First-principles data

At the optB86b-vdW on r2SCAN geometries level, Sn diffusing interstitially in hexagonal titanium diboride in P6/mmm, #191 (remark: not checked against measurements) shows an energy of the true interstitial relative to the lowest-energy configuration, in which it occupies a host site of 2.71 eV.